First-principles data

SrLiP (space group #62) was studied in PET-OMAD-S (machine-learned potential), where its G_Hill equals 28.94 GPa, its Young's modulus (Voigt–Reuss–Hill average) equals 70.61 GPa, its highest zone-center phonon frequency of the computed cell equals 373.4 cm-1, its isotropic Poisson ratio (VRH) equals 0.220, its longitudinal acoustic velocity (polycrystalline average) equals 4.931 km/s and its vt (polycrystal) equals 2.955 km/s.
Within PET-OMat-S+D3(BJ) (machine-learned potential), InBi3Se6 (space group #36) is found to have a G_Hill of 15.94 GPa, a Young's modulus (Voigt–Reuss–Hill average) of 42.83 GPa, an isotropic Poisson ratio (VRH) of 0.343, a longitudinal acoustic velocity (polycrystalline average) of 3.058 km/s, a vt (polycrystal) of 1.494 km/s and a Debye temperature from elastic constants of 164.0 K.
Within r²SCAN, InZn3Co8Mn4 (space group #221) (remark: doubtful) is found to have a G_Hill of 68.35 GPa, a Young's modulus (Voigt–Reuss–Hill average) of 174.1 GPa, a highest zone-center phonon frequency of the computed cell of 281.1 cm-1, an orbital part of the moment on the most strongly magnetic element of 0.008 Bohr magnetons, an energy relative to the composition-weighted average of MnCo2Zn and MnCo2In in their Fm-3m forms of 7.603 meV/atom and an isotropic Poisson ratio (VRH) of 0.274.
Within PET-OMat-S (machine-learned potential), CuWTi (space group #129) is found to have a G_Hill of 79.83 GPa, a Young's modulus (Voigt–Reuss–Hill average) of 208.2 GPa, a C11 of 266.2 GPa, a C12 of 153.2 GPa, a C13 of 116.8 GPa and a C33 of 286.3 GPa.